{"compound": "Ti3Tc2In", "space_group": "P4/mmm", "method": "r2SCAN", "E_form [eV per atom]": -0.52}
{"compound": "Na3SnTaSi3O12", "space_group": "Cc", "method": "r2SCAN+rVV10", "E_form [eV per atom]": -2.71}
{"compound": "AuIn3O6", "space_group": "P-1", "method": "r2SCAN", "E_form [eV per atom]": -1.40}
{"compound": "iodine trioxide", "space_group": "P-1", "method": "r2SCAN+D4", "E_form [eV per atom]": -0.13}
{"compound": "Fe2VSe3", "space_group": "P21/m", "method": "r2SCAN+rVV10", "E_form [eV per atom]": -0.58}
{"compound": "calcium magnesium disilicate diopside", "method": "r2SCAN", "E_form [eV per atom]": -3.20, "measured": "formation enthalpy = -3202.4 kJ/mol (298 K)"}
{"compound": "NiAs-type ScTe", "space_group": "P63/mmc", "method": "PBEsol", "E_form [eV per atom]": -1.23}
{"compound": "AlHf4N3", "space_group": "P63/mmc", "method": "revTPSS", "E_form [eV per atom]": -1.50}
{"compound": "BiInSe2", "space_group": "C2/m", "method": "r2SCAN+rVV10", "E_form [eV per atom]": -0.48}
{"compound": "Cs2NaVO4", "space_group": "P21/m", "method": "r2SCAN+rVV10", "E_form [eV per atom]": -2.44}
{"compound": "BaPd3Ag2", "space_group": "P6/mmm", "method": "r2SCAN", "E_form [eV per atom]": -0.37}
{"compound": "AgZn2InS4", "space_group": "I-42m", "method": "r2SCAN+rVV10", "E_form [eV per atom]": -0.75}